Crystal & Case & Functional & Remark & Segregation energy from an interstitial site in bulk RhAl (negative if bound) (most stable site) [eV] \\
\hline
interstitial O at the Σ3 (111)[1-10] symmetric tilt grain boundary in CsCl-type RhAl & one solute atom per 0.61 nm² & r2SCAN & not checked against measurements & -1.14 \\